First-principles data

| Compound | Symmetry | Method | Bulk modulus B [GPa] |
|---|---|---|---|
| Co2CuTi3 | P4/mmm, no. 123 | r2SCAN | 150 |